DFT results

Zn₆S₅Se in #8, neutral interstitial H atom, 36-atom supercell by B1WC -> calculated widest DOS gap near the Fermi level EF 1.318 eV, calculated energy separation between the highest filled and lowest empty states 0.994 eV, total magnetic moment per cell 1 μB, maximum site-projected spin moment 0.229 μB
GaAl₂As₃ (gallium aluminum arsenide) in #186 by HSE06 -> calculated widest DOS gap near the Fermi level EF 1.885 eV, calculated energy separation between the highest filled and lowest empty states 1.885 eV
ordered In₀.₅Ga₀.₅S₀.₇₅Se₀.₂₅ in #160, neutral S-on-In antisite (site 2 of 2), 32-atom supercell by HSE06+D3(BJ) (remark: doubtful: a hybrid seldom loses a moment, so this one has probably kept a false state from its start) -> calculated widest DOS gap near the Fermi level EF 1.464 eV, calculated energy separation between the highest filled and lowest empty states 0.000 eV, total magnetic moment per cell 0.000 μB, maximum site-projected spin moment 0.000 μB
Ba₃SSe₂ in #164 by r2SCAN -> calculated widest DOS gap near the Fermi level EF 2.407 eV, calculated energy separation between the highest filled and lowest empty states 2.407 eV